| Compound | System | Theory | Remark | Result |
|---|---|---|---|---|
| Si(100)-(2×1):F with one F on each dimer atom | etch step (*Ge)SiF3 + HF(g) → *GeH + SiF4(g) (HF breaking the last Si-Ge back bond; once the site has reacted with 2 F2; Ge in place of two of the site's Si neighbours), 1.18 nm² cell | rev-vdW-DF2//r2SCAN+rVV10 | not checked against measurements | energy of adsorption before the reaction step (negative if bound) -0.24 eV |
| SiO2(101) surface in the α-cristobalite phase with a silanol number of 4.9 OH/nm² (single silanols) | etch step (*O)3SiF + PF3(g) → (*O)2SiF2 + *OPF2 (PF3 breaking the Si-O back bond), 1.63 nm² cell | r2SCAN+rVV10 | not checked against measurements | energy change on adsorption of the intact reactant (negative if bound) -0.31 eV; energy change on forming the product from the separated reactants 0.40 eV |